First-principles data

DFT-PBEsol predicts that ordered Li₄In₂Al₀.₅Ga₀.₅As [C2/m] has a mean distance from Ga to its 14 nearest neighbours of 2.994 Å and a mean distance from Al to its 14 nearest neighbours of 2.998 Å.